DFT results

[r²SCAN] tetragonal Al5 Nb1 Ti2 (I4/mmm), [100]–[001] shear strain: +2.25%: density of states within about 0.2 eV of the Fermi energy = 0.571 states/eV per atom, total energy per atom referenced to zero strain = 2.916 meV atom⁻¹, shear stress component = 2.606 GPa
[r²SCAN] orthorhombic Cu5 Fe1 (Cmmm): density of states within about 0.2 eV of the Fermi energy = 0.471 states/eV per atom, degree of spin polarisation around E_F = -42.15 %, largest atomic spin magnetic moment = 3.117 μB
[PBEsol+SOC] trigonal Nb1 S2 Se2 Te2 W2 (P3m1): density of states within about 0.2 eV of the Fermi energy = 0.479 states/eV per atom
[LDA] tetragonal Au1 Fe1 Hf1 Si2 (I-4m2): density of states within about 0.2 eV of the Fermi energy = 0.599 states/eV per atom
[r2SCAN+D3(BJ)] In3Se4 (R-3m), at 1 GPa: density of states within about 0.2 eV of the Fermi energy = 0.153 states/eV per atom
[BEEF-vdW] B20 chromium monosilicide, (111) plane strained biaxially by -1.5%: density of states within about 0.2 eV of the Fermi energy = 1.068 states/eV per atom, total energy per atom referenced to zero strain = 7.502 meV atom⁻¹, half-trace of the in-plane stress tensor (compression negative) = -6.699 GPa
[rev-vdW-DF2] monoclinic Ga4 S4 Se1 Te1 (C2/m), under 12 GPa: density of states within about 0.2 eV of the Fermi energy = 0.381 states/eV per atom
[LDA] tetragonal Cu1 Hf4 Mn1 (P4/mmm): density of states within about 0.2 eV of the Fermi energy = 1.353 states/eV per atom, degree of spin polarisation around E_F = -11.41 %, largest atomic spin magnetic moment = 0.212 μB
[r²SCAN] trigonal In1 Se2 (P-3m1): density of states within about 0.2 eV of the Fermi energy = 0.655 states/eV per atom, avg. Fermi velocity v_F = 5.599 10⁵ m/s
[r2SCAN+rVV10] trigonal Al1 Pb1 Sb1 (P-3m1): density of states within about 0.2 eV of the Fermi energy = 0.162 states/eV per atom
[vdW-DF2] tetragonal iron thioindate (I-4), (110) biaxial strain, ε_∥ = -1.5%, ε_⊥ = 0: density of states within about 0.2 eV of the Fermi energy = 0.520 states/eV per atom, degree of spin polarisation around E_F = -99.97 %, largest atomic spin magnetic moment = 3.198 μB
[r²SCAN] cubic Ba1 O6 Ru1 Sr1 Ti1 (F-43m), uniaxially strained by +1.5% along [111]: density of states within about 0.2 eV of the Fermi energy = 0.217 states/eV per atom, degree of spin polarisation around E_F = -100 %, largest atomic spin magnetic moment = 1.252 μB, total energy per atom referenced to zero strain = 2.232 meV atom⁻¹, uniaxial stress (+ tensile, − compressive) = 3.828 GPa
[AM05] RuRhCo4 (C2/m): density of states within about 0.2 eV of the Fermi energy = 1.538 states/eV per atom, degree of spin polarisation around E_F = -42.49 %, largest atomic spin magnetic moment = 1.882 μB
[r²SCAN] tetragonal Ga1 Nb1 Pt6 (P4/mmm): density of states within about 0.2 eV of the Fermi energy = 0.276 states/eV per atom, G_VRH = 90.89 GPa, Hill-averaged Young's modulus = 243.3 GPa, elastic tensor component C11 = 348.8 GPa, elastic tensor component C12 = 206.0 GPa, elastic tensor component C13 = 201.7 GPa
[MS-PBEl] monoclinic Se4 Ta1 Ti1 (C2/m): density of states within about 0.2 eV of the Fermi energy = 0.409 states/eV per atom
[HSE06] monoclinic Mo7 Ni1 (P2/m): density of states within about 0.2 eV of the Fermi energy = 0.600 states/eV per atom
[r²SCAN] CsCl-type PdAl, (001) plane strained biaxially by +1.6%: density of states within about 0.2 eV of the Fermi energy = 0.303 states/eV per atom, avg. Fermi velocity v_F = 10.90 10⁵ m/s
[PBEsol] TbAgS2 (R-3m): density of states within about 0.2 eV of the Fermi energy = 1.958 states/eV per atom, avg. Fermi velocity v_F = 0.331 10⁵ m/s, degree of spin polarisation around E_F = -100 %, largest atomic spin magnetic moment = 5.733 μB
[LDA] orthorhombic C1 Ge1 Si1 Sn1 (Pmm2): density of states within about 0.2 eV of the Fermi energy = 0.166 states/eV per atom
[HSE06] tetragonal Co1 Mn1 Si2 Ti1 (I-4m2): density of states within about 0.2 eV of the Fermi energy = 0.220 states/eV per atom, degree of spin polarisation around E_F = 38.89 %, largest atomic spin magnetic moment = 3.336 μB
[LDA (VWN)] orthorhombic Nb1 Ta1 W6 (Cmmm) (remark: doubtful): density of states within about 0.2 eV of the Fermi energy = 0.352 states/eV per atom
[HSE06] tetragonal Al5 Ru1 U1 (P4/mmm) (remark: not the ground state): density of states within about 0.2 eV of the Fermi energy = 0.434 states/eV per atom, degree of spin polarisation around E_F = 17.75 %, largest atomic spin magnetic moment = 1.964 μB
[r2SCAN+rVV10] tetragonal Al2 Fe1 Ir2 Mn1 Ti2 (P-4m2): density of states within about 0.2 eV of the Fermi energy = 0.541 states/eV per atom, degree of spin polarisation around E_F = 2.18 %, largest atomic spin magnetic moment = 3.589 μB
[vdW-DF3-opt2] rhombohedral Ga4 Pd3 Pt1 (R3): density of states within about 0.2 eV of the Fermi energy = 0.251 states/eV per atom
[LDA] trigonal Co1 Ru7 W2 (P3m1): density of states within about 0.2 eV of the Fermi energy = 0.929 states/eV per atom, degree of spin polarisation around E_F = -1.58 %, largest atomic spin magnetic moment = 0.364 μB
[LAK] tetragonal Ag1 F5 Rb2 (P4/mmm), -1.5% uniaxial deformation along [100], cell otherwise fixed: density of states within about 0.2 eV of the Fermi energy = 0.614 states/eV per atom
[PBEsol] tetragonal Cu1 Fe1 Ga2 Ir2 Ti2 (P-4m2), (001) plane strained biaxially by -1%: density of states within about 0.2 eV of the Fermi energy = 0.529 states/eV per atom, degree of spin polarisation around E_F = 23.22 %, largest atomic spin magnetic moment = 0.809 μB, total energy per atom referenced to zero strain = 2.049 meV atom⁻¹, half-trace of the in-plane stress tensor (compression negative) = -1.588 GPa
[HSE06] tetragonal Sb4 Y2 Zn1 (P-4m2): density of states within about 0.2 eV of the Fermi energy = 0.234 states/eV per atom
[PBEsol] rhombohedral Co4 Cu3 Ni1 (R-3m), (10-10) plane strained biaxially by +1%: density of states within about 0.2 eV of the Fermi energy = 1.085 states/eV per atom, degree of spin polarisation around E_F = -72.05 %, largest atomic spin magnetic moment = 1.612 μB, total energy per atom referenced to zero strain = 2.158 meV atom⁻¹, half-trace of the in-plane stress tensor (compression negative) = 3.315 GPa
[PBEsol] rhombohedral Co1 Ge1 Ni3 Si3 (R3), (0001) plane strained biaxially by +1.5%: density of states within about 0.2 eV of the Fermi energy = 0.366 states/eV per atom, total energy per atom referenced to zero strain = 4.534 meV atom⁻¹, half-trace of the in-plane stress tensor (compression negative) = 4.253 GPa
[r²SCAN] ScOs2 (Fd-3m), on the lattice of NpOs2: density of states within about 0.2 eV of the Fermi energy = 1.035 states/eV per atom, G_VRH = 20.80 GPa, Hill-averaged Young's modulus = 60.01 GPa, elastic tensor component C11 = 177.6 GPa, elastic tensor component C12 = 173.6 GPa, elastic tensor component C44 = 60.08 GPa
[BEEF-vdW] monoclinic Ni1 Pd1 Si4 Ti2 (Pm), uniaxially strained by -3.6% along [010]: density of states within about 0.2 eV of the Fermi energy = 0.445 states/eV per atom, total energy per atom referenced to zero strain = 1.554 meV atom⁻¹, uniaxial stress (+ tensile, − compressive) = -0.965 GPa